DFT results

tetragonal barium lead telluride (Ba₄PbTe₅) (I4/mmm) by BLYP => hole mass (harmonic mean over directions) 0.458 m_e
tetragonal HgAu₂GeTe₄ (I4̄2m), +1% uniaxial strain along [100] by HISS => volume 31 Å³ per atom
orthorhombic Ag₅Cu intermetallic (Pmmm) by PET-MAD-S 1.6 (machine-learned potential) => shear modulus (Hill average) 33.50 GPa, Young's modulus (Hill average) 89.78 GPa, Poisson's ratio (Hill average) 0.340, longitudinal speed of sound in a polycrystal 3.694 km/s, transverse speed of sound in a polycrystal 1.820 km/s, elastic Debye temperature 239.0 K
Sn4GeTe5 (I4), +1.12% shear strain between [100] and [001] by DFT-r2SCAN => calculated band gap 0.3 eV
laitakarite (Bi₄Se₂S) by r²SCAN+D3(BJ) => lowest optical phonon at the zone centre (negative if imaginary) 22.06 cm⁻¹
tetragonal manganese carbide (Mn₄C₅) (I4/m) by DFT-PBEsol => lowest optical phonon at the zone centre (negative if imaginary) -86.14 cm⁻¹
BaZnGa (P63/mmc) by DFT-r2SCAN (remark: without LO-TO splitting) => highest zone-center phonon frequency 178 cm⁻¹
hexagonal Mo₂Co₃Pt intermetallic (P6̄m2) by HSE12 => net magnetic moment 1.3 μB per atom
trigonal magnesium cadmium sulfide (MgCdS₂) (P3m1) by DFT-r2SCAN => formation energy -1.2 eV per atom
LiNbO2 (R3m) by vdW-DF3-opt2 => calculated smallest direct gap 1.685 eV
Sc4Se5S (Pm) by DFT-PBEsol => lowest optical phonon at the zone centre (negative if imaginary) 64.22 cm⁻¹
trigonal titanium tantalum germanide (Ti₃TaGe₂) (P3̄m1) by DFT-PBEsol => volume 15 Å³ per atom